bare Mo(110) versus 4H-SiC(0001), with one H on each top Si atom, initial uptake of MoOCl4 with no inhibitor, gas-phase precursor at a pressure of 10 Pa by transition-state theory on optB88-vdW//r²SCAN+rVV10 (no better than guessing on published processes) (remark: r2SCAN+rVV10 missed its lab check on sticking probabilities; first steps on ideal surfaces, not a film's selectivity; the limits are for a further step that takes 1 s or no time; this approach missed its lab check on selectivity; uptake on Mo(110) may be too high) => lower limit of log10 of the uptake rate on Mo(110) over that on H-terminated SiC (400 °C) 13.3, lower limit of log10 of the uptake rate on Mo(110) over that on H-terminated SiC (550 °C) 11.7, upper limit of log10 of the uptake rate on Mo(110) over that on H-terminated SiC (400 °C) 14.9, upper limit of log10 of the uptake rate on Mo(110) over that on H-terminated SiC (550 °C) 15.2